ωB97X-D3(BJ) run on gas-phase reaction TaCl₂F₃ + HCl → TaCl₃F₂ + HF finished: R_Ta–F (reacting bond in reactant 1) = 1.88 Å, Ta–F Mayer bond order in the first reactant (reacting bond) = 1.05, Ta partial charge in the first reactant (Hirshfeld scheme) = 0.83 e, reacting H-Cl bond distance in reactant 2 = 1.28 Å, Mayer bond order (MBO) of the reactive H–Cl bond in the second reactant = 0.99